When atomic chlorine adsorbed on the Si-terminated (210) surface of TiSi (b < c < a setting) is calculated with r2SCAN+rVV10//rev-vdW-DF2 (remark: the same calculation in rev-vdW-DF2 missed its lab check on binding energies), the adsorption Gibbs free energy ΔG_ads(T, p) at T = 200 °C and p = 10 Pa, harmonic approximation is -2.79 eV, the adsorption Gibbs free energy ΔG_ads(T, p) at T = 300 °C and p = 10 Pa, harmonic approximation is -2.59 eV and the adsorption Gibbs free energy ΔG_ads(T, p) at T = 400 °C and p = 10 Pa, harmonic approximation is -2.39 eV.
When adsorbed BF3 on Mo(110) is calculated with optB88-vdW//rev-vdW-DF2 (remark: the same calculation in rev-vdW-DF2 missed its lab check on binding energies), the adsorption Gibbs free energy ΔG_ads(T, p) at T = 200 °C and p = 10 Pa, harmonic approximation is 0.52 eV, the adsorption Gibbs free energy ΔG_ads(T, p) at T = 300 °C and p = 10 Pa, harmonic approximation is 0.76 eV and the adsorption Gibbs free energy ΔG_ads(T, p) at T = 400 °C and p = 10 Pa, harmonic approximation is 1.00 eV.
When CH3Cl adsorbed on TiN(100) exposing both N and Ti atoms is calculated with r2SCAN+rVV10//rev-vdW-DF2 (remark: the same calculation in rev-vdW-DF2 missed its lab check on binding energies), the adsorption Gibbs free energy ΔG_ads(T, p) at T = 200 °C and p = 10 Pa, harmonic approximation is 0.54 eV, the adsorption Gibbs free energy ΔG_ads(T, p) at T = 300 °C and p = 10 Pa, harmonic approximation is 0.75 eV and the adsorption Gibbs free energy ΔG_ads(T, p) at T = 400 °C and p = 10 Pa, harmonic approximation is 0.96 eV.
We ran rev-vdW-DF2 on MoI4* on Si-terminated Mo3Si(110) (remark: this method missed its lab check on binding energies) and found that its adsorption Gibbs free energy ΔG_ads(T, p) at T = 200 °C and p = 10 Pa, harmonic approximation is -2.54 eV, its adsorption Gibbs free energy ΔG_ads(T, p) at T = 300 °C and p = 10 Pa, harmonic approximation is -2.24 eV and its adsorption Gibbs free energy ΔG_ads(T, p) at T = 400 °C and p = 10 Pa, harmonic approximation is -1.94 eV.